Calculated properties

At the MACE-MPA-0 (machine-learned potential) level, substitutional Mo on the vanadium site in A15 V₃Pd (1 of 24 replaced) shows a substitutional energy of 0.13 eV.
At the DFT (r2SCAN) level, substitutional W on the Mn site in CrMnFeGa intermetallic (F4̄3m) (1 of 8 replaced) (remark: doubtful: it includes the strain energy of another functional's geometry) shows a substitutional energy of 1.20 eV.